We ran HSE06 hybrid DFT on magnesium cadmium selenide (Mg3CdSe4) in P-43m and found that its magnetic moment is 0.00 Bohr magnetons per atom.
We ran r2SCAN meta-GGA on a neutral O vacancy defect (Vac_O) in cobalt aluminate spinel and found that its total magnetic moment difference (cell with one vacancy minus perfect cell) is 0.00 Bohr magnetons.